DFT results

1. ordered Mg0.125Cd0.125Zn0.75O in P3m1, neutral oxygen vacancy (V_O) (site 4 of 4), calculated in a cell of 32 atoms: r2SCAN average outward movement of the atoms coordinating the defect site -0.156 Å, displacement d_max of the most displaced host atom 0.489 Å
2. ZrNi5Al4 in P4/mmm, neutral nickel vacancy (V_Ni) (site 2 of 3), calculated in a cell of 40 atoms: r2SCAN (remark: doubtful: the result may have an error that comes from the set-up or the analysis) average outward movement of the atoms coordinating the defect site -0.085 Å
3. Zr2Mo3Si4 in P2_1/c, neutral silicon vacancy (V_Si) (next to 5 Mo, 1 Si and 3 Zr), calculated in a cell of 36 atoms: r2SCAN average outward movement of the atoms coordinating the defect site -0.022 Å, displacement d_max of the most displaced host atom 0.122 Å
4. HfRuFeGa in F-43m, neutral Fe-on-Ru antisite, 32-atom cell: r2SCAN (remark: doubtful) average outward movement of the atoms coordinating the defect site -0.009 Å, displacement d_max of the most displaced host atom 0.024 Å
5. Ti5GaSb2 in I4/mcm, neutral Ga-on-Ti antisite (6-fold site), 32-atom cell: r2SCAN average outward movement of the atoms coordinating the defect site 0.041 Å, displacement d_max of the most displaced host atom 0.092 Å
6. Sr4RuFe3O12 in P4/mmm, neutral strontium vacancy (V_Sr), calculated in a cell of 40 atoms: r2SCAN average outward movement of the atoms coordinating the defect site 0.079 Å, displacement d_max of the most displaced host atom 0.151 Å
7. ZrNb4CrC6 in P2/m, neutral carbon vacancy (V_C) (site 1 of 4), calculated in a cell of 24 atoms: PBEsol (remark: not the ground state) average outward movement of the atoms coordinating the defect site 0.075 Å, displacement d_max of the most displaced host atom 0.226 Å
8. ordered GeS0.5Se0.5 in Cm, neutral selenium vacancy (V_Se) (site 2 of 4), calculated in a cell of 48 atoms: PBEsol average outward movement of the atoms coordinating the defect site -0.134 Å, displacement d_max of the most displaced host atom 0.260 Å
9. LiAg2BiCl6 in R3, neutral antisite lithium on the silver sublattice (Li_Ag) (site 1 of 2), calculated in a cell of 30 atoms: PBEsol average outward movement of the atoms coordinating the defect site -0.104 Å, displacement d_max of the most displaced host atom 0.142 Å
10. Pd5Ag in P4/mmm, neutral palladium vacancy (V_Pd) (site 3 of 3), calculated in a cell of 54 atoms: r2SCAN average outward movement of the atoms coordinating the defect site -0.052 Å, displacement d_max of the most displaced host atom 0.055 Å
11. MoNi8 in I4/mmm, neutral Mo-on-Ni antisite (next to 2 Mo and 10 Ni), 27-atom cell: r2SCAN average outward movement of the atoms coordinating the defect site 0.021 Å, displacement d_max of the most displaced host atom 0.056 Å
12. ScNbGe in I4/mmm, neutral Sc vacancy, 30-atom cell: r2SCAN average outward movement of the atoms coordinating the defect site 0.000 Å, displacement d_max of the most displaced host atom 0.064 Å